First-principles data

tetragonal Y2IrSi2 in P4/mbm, tetragonal | PET-OMAD-S (machine-learned potential) | average volume per atom 18.4 Å^3/atom
tetragonal InAlZn2 in P4/mmm, tetragonal, on the lattice of InAlSn2 | PBEsol | DOS near E_F (about ±0.2 eV) 0.442 states/eV per atom | Fermi-surface average of v_F 10.78 10⁵ m/s | direction-averaged Drude plasma frequency 9.152 eV | Drude ħω_p (ab-plane component) 9.605 eV | Drude plasma energy ħω_p along the c axis 8.173 eV | (ρλ)_avg over directions 7.628 10⁻¹⁶ Ω m²
monoclinic MgCdZnTe3 in Cm, monoclinic | r²SCAN | m_h* (harmonic average over directions) 0.332 m_e
MgLuAlO4 in Imma | r2SCAN50 | calculated band gap 8.44 eV
monoclinic MgPb5SSe5 in P2/m, monoclinic, +4.5% biaxial strain in the (001) plane | PBEsol | strain energy 23.05 meV atom⁻¹ | mean in-plane stress (negative in compression) 2.944 GPa
cubic TiTa2Mo in Fm-3m, cubic, on the lattice of TiV2Mo | r²SCAN | electron-phonon coupling constant λ 0.880 | electron mean free path (EMFP) at 300 K 3.413 nm
orthorhombic AgCu3 in Pmmm, orthorhombic | PBEsol (remark: doubtful) | Fermi-surface average of v_F 9.350 10⁵ m/s
monoclinic CoCu5Al6 in C2/m, monoclinic | PBEsol | mean separation ⟨d⟩ between cobalt and its 8 closest neighbors 2.511 Å | mean separation ⟨d⟩ between copper and its 8 closest neighbors 2.541 Å